Calculations on Cu2Li14S9 (P-3) with r2SCAN yield a nearest neighbours (Cu–S) of 2.30 Å and a nearest neighbours (Li–S) of 2.42 Å.
Calculations on PaCu2Li2Te4 (C2/m) with r2SCAN+rVV10 yield a nearest neighbours (Cu–Te) of 2.63 Å, a nearest neighbours (Li–Cu) of 2.85 Å and a nearest neighbours (Pa–Te) of 3.04 Å.
With r2SCAN+rVV10, we obtain for ZnY2Te4 (Pnma) a nearest neighbours (Zn–Te) of 2.61 Å and a nearest neighbours (Y–Te) of 3.05 Å.
Calculations on gold(II) sulfate (C2/c) with r2SCAN yield a nearest neighbours (S–O) of 1.48 Å and a nearest neighbours (Au–O) of 2.13 Å.
With r2SCAN+rVV10, we obtain for TlNaTe2 (P-6m2) a nearest neighbours (Te–Te) of 2.87 Å, a nearest neighbours (Na–Te) of 3.20 Å and a nearest neighbours (Tl–Te) of 3.41 Å.
Calculations on InMn2AgS4 (I-42m) with r2SCAN yield a nearest neighbours (Mn–S) of 2.41 Å, a nearest neighbours (In–S) of 2.47 Å and a nearest neighbours (Ag–S) of 2.55 Å.
With r2SCAN, we obtain for V2Hf2GeSi (P4mm) a nearest neighbours (V–Si) of 2.53 Å, a nearest neighbours (V–Ge) of 2.58 Å, a nearest neighbours (Hf–Si) of 2.71 Å and a nearest neighbours (Hf–Ge) of 2.72 Å.
Calculations on RhRuZr2 (P4/mmm) with r2SCAN yield a nearest neighbours (Zr–Ru) of 2.83 Å and a nearest neighbours (Zr–Rh) of 2.84 Å.
Calculations on BaBe2BO3F3 (P63) with r2SCAN yield a nearest neighbours (B–O) of 1.37 Å, a nearest neighbours (Be–F) of 1.54 Å, a nearest neighbours (B–F) of 2.54 Å and a nearest neighbours (Ba–F) of 2.60 Å.
Calculations on PtNb5Ti6 (Immm) with r2SCAN yield a nearest neighbours (Ti–Pt) of 2.73 Å and a nearest neighbours (Ti–Nb) of 2.76 Å.
Calculations on ZnInVO4 (C2/m) with r2SCAN+U yield a nearest neighbours (Zn–O) of 1.98 Å, a nearest neighbours (V–O) of 2.02 Å and a nearest neighbours (In–O) of 2.14 Å.
Calculations on Cr2Ta4C3As3 (C2/c) with r2SCAN yield a nearest neighbours (Ta–C) of 2.17 Å, a nearest neighbours (Cr–C) of 2.18 Å and a nearest neighbours (Cr–As) of 2.51 Å.